{"formula": "O_Ni in FM Ni(111) (site depth 4.0 Å)", "case": "optimized geometry has O off its nominal site", "xc": "rev-vdW-DF2", "vertical position of O above the clean surface's outermost atoms [angstrom]": -3.72, "off-centre displacement of the oxygen atom [angstrom]": 0.85, "d_min(O–Ni) [angstrom]": 1.88, "net Bader charge of O [e]": -0.85, "change in the slab's magnetic moment [μB]": -0.3, "maximum host-atom displacement [angstrom]": 0.06}
{"formula": "atomic O on the Si-terminated C54-TiSi2(111) surface", "case": "axes a < b < c, the most weakly bound atom of an adsorbed layer of 4.4 O atoms/nm² (3 per cell), with the others left on the surface, most stable site", "xc": "rev-vdW-DF2", "remark": "the clean surface is partly reconstructed", "vertical position of O above the clean surface's outermost atoms [angstrom]": -0.39, "d_min(O–Si) [angstrom]": 1.70, "d_min(O–Ti) [angstrom]": 1.99, "shortest distance from this oxygen atom to another oxygen atom of the layer [angstrom]": 2.50, "net Bader charge of O [e]": -1.43}